First-principles data

According to WC, Co2GaGe [Fm-3m] (+4.5% biaxial strain in the (001) plane) has a net magnetization of 0.29 Bohr magnetons per atom.
At the SCAN level, tetragonal Co2IrTi [P4/mmm, #123] (in the TiIrPt2 lattice) shows a net magnetization of 0.73 Bohr magnetons per atom.
At the GGA-PBEsol level, cubic InRh2Ru [Fm-3m, #225] shows a net magnetization of 0.72 Bohr magnetons per atom.
At the PBEsol+SOC level, trigonal HgMn5S2Te4 [P3m1, #156] (remark: not the ground state) shows a net magnetization of 2.07 Bohr magnetons per atom.
According to HSE, karelianite (vanadium trioxide) (-1% isotropic strain within the (11-20) plane) (remark: doubtful: it relaxed to a cell whose proportions differ from the given one's by over 8%) has a net magnetization of 0.80 Bohr magnetons per atom.
At the GGA-PBEsol level, Fe3GaAl2 [P4/mmm] (-2.4% biaxial strain in the (001) plane) shows a net magnetization of 0.35 Bohr magnetons per atom.
At the optB88-vdW level, Na2IrNi [R3m] shows a net magnetization of 0.23 Bohr magnetons per atom.
According to r²SCAN, tetragonal diruthenium trisilicide [I4/mmm, #139] has a net magnetization of 0.25 Bohr magnetons per atom.
According to BLYP, rhombohedral AuCa2Co3 [R-3m, #166] (+2% isotropic strain within the (10-10) plane) has a net magnetization of 0.61 Bohr magnetons per atom.
At the PBEsol+SOC level, LiMoCl6 [R-3] shows a net magnetization of 0.12 Bohr magnetons per atom.
At the r²SCAN level, tetragonal NbO4Ti [I-4m2, #119] (+2% [001] uniaxial strain, lateral dimensions fixed) shows a net magnetization of 0.12 Bohr magnetons per atom.
At the HSE level, tetragonal GeMg4Mn4Si3 [I4mm, #107] (+1.5% [110] uniaxial strain, lateral dimensions fixed) (remark: not the ground state) shows a net magnetization of 1.37 Bohr magnetons per atom.
As measured, unstrained GeMn3 (D0_22, I4/mmm) has a saturation moment per atom of 0.23 μB (298 K, composition Mn3.4Ge). At the r²SCAN level, Cu3Au-type GeMn3 (uniaxial strain ∥ [001]: +1.2%) shows a net magnetization of 2.35 Bohr magnetons per atom.
As measured, unstrained F6NiPd (LiSbF6 type, R-3) has a saturation moment per atom of 0.177 μB (4.2 K, magnetization vs 1/H). At the r²SCAN level, rhombohedral F6NiPd [R-3, #148] ([0001], [11-20] shear strain component = +0.75%) shows a net magnetization of 0.25 Bohr magnetons per atom.
According to Hartree-Fock, tetragonal CrO6Sr2Ta [I4/m, #87] (remark: not the ground state) has a net magnetization of 0.30 Bohr magnetons per atom.
According to HSE, tetragonal Au4FeSc [P4/mmm, #123] (remark: doubtful: the run may have ended in a false, metastable or unconverged electronic or spin state) has a net magnetization of 0.59 Bohr magnetons per atom.
At the HSE level, tetragonal Fe2GeSiY [I4mm, #107] (+0.75% isotropic strain within the (001) plane) (remark: doubtful: the run may have ended in a false, metastable or unconverged electronic or spin state) shows a net magnetization of 0.52 Bohr magnetons per atom.
At the SOGGA level, tetragonal CoGdSi [P4/nmm, #129] shows a net magnetization of 2.41 Bohr magnetons per atom.
At the r²SCAN level, cubic C4CrNb3 [Pm-3m, #221] (-1% isotropic strain within the (001) plane) shows a net magnetization of 0.29 Bohr magnetons per atom.
According to mBEEF, La6IrO12 [R-3] has a net magnetization of 0.16 Bohr magnetons per atom.
In experiments on unstrained MnFe2Si (L21, Fm-3m), the saturation moment per atom is 0.44 μB (spontaneous magnetisation at 4.2 or 5 K). According to LDA, MnFe2Si [Fm-3m] (-0.75% uniaxial strain along [001]) has a net magnetization of 0.75 Bohr magnetons per atom.
At the PBE0 level, CdMnTe2 [Pmm2] (remark: not the ground state) shows a net magnetization of 1.25 Bohr magnetons per atom.
At the HSE level, hexagonal GeRu6Si2 [P-62m, #189] (in the Pd6GeSi2 lattice) shows a net magnetization of 0.33 Bohr magnetons per atom.
At the GGA-PBEsol level, orthorhombic Nb2VZr [Imm2, #44] shows a net magnetization of 0.27 Bohr magnetons per atom.
At the r²SCAN level, hexagonal Al3Hf2MnTi [P6mm, #183] (remark: doubtful) shows a net magnetization of 0.31 Bohr magnetons per atom.
At the PBEsol+SOC level, orthorhombic IrMn [Pmma, #51] shows a net magnetization of 0.00 Bohr magnetons per atom.
According to r²SCAN, BaRuF6 [R-3m] has a net magnetization of 0.25 Bohr magnetons per atom.
At the HSE level, rhombohedral MoO6TiV2 [R3, #146] (+2.4% biaxial strain in (11-20), no Poisson relaxation) (remark: doubtful) shows a net magnetization of 0.20 Bohr magnetons per atom.
According to PBEsol+SOC, orthorhombic copper metagermanate (+1% biaxial strain in (001), no Poisson relaxation) (remark: not the ground state) has a net magnetization of 0.19 Bohr magnetons per atom.
At the r2SCAN+rVV10 level, orthorhombic AlCoRu [Cmcm, #63] (-0.8% isotropic strain within the (001) plane) shows a net magnetization of 0.88 Bohr magnetons per atom.
At the PBEsol+SOC level, rhombohedral GeNiO6Y2 [R-3, #148] shows a net magnetization of 0.20 Bohr magnetons per atom.
At the GGA-PBEsol level, trigonal Au9Nb2V [P-3m1, #164] shows a net magnetization of 0.61 Bohr magnetons per atom.